Task: estimate the r²SCAN result for the C11b MoSi<sub>2</sub> (112)[1-10] symmetric tilt GB with Ni on Mo sites (4.89 solute atoms per nm²) (remark: the solute changed the boundary's structure).
Answer: minimum Ni–Si separation 2.18 angstrom, net atomic charge of the Ni solute from Bader analysis -0.79 e and dilation normal to the GB plane relative to the clean GB -0.20 angstrom

Task: estimate the r²SCAN result for Ni-for-Si substitution at the (110) twin boundary of MnP-structure NiSi (1.47 solute atoms per nm²).
Answer: minimum Ni–Si separation 2.27 angstrom, minimum Ni-Ni distance 2.44 angstrom, net atomic charge of the Ni solute from Bader analysis -0.22 e and dilation normal to the GB plane relative to the clean GB -0.06 angstrom